r²SCAN+rVV10 run on a-SiO2 with an OH site density of 4.1 sites/nm², reaction O-H* + Mo(PhEt)2 → O-Mo(PhEt)(PhEt·H)* (Mo(PhEt)2 = bis(ethylbenzene)molybdenum) at a full inhibitor layer of (dimethylamino)trimethylsilane (bound by SiMe3(NMe2) + H* → SiC3H9* + C2H7N; 2.8 per nm²), surface cell area 1.45 nm² (remark: a spectator ligand has slipped on or left its metal; an unconfirmed saddle; one patch of a glass that a learned potential made; the slab has a lower form) finished: H–C distance of the forming or breaking bond in the activated complex = 1.74 Å, Mo–O distance of the forming or breaking bond in the activated complex = 2.42 Å, O–H distance of the forming or breaking bond in the activated complex = 1.50 Å, Mo–C distance of the forming or breaking bond in the activated complex = 2.20 Å